Computed values

Crystal; Space group; System; Theory; Remark; Surface energy per unit area [J m-2]
molybdenum cadmium arsenide (MoCd8As15); P1, no. 1; (-111) facet; r2SCAN+rVV10; -; 0.59
AgHg2BS4; I-42m, no. 121; (001) facet; r²SCAN; may be polar; 1.26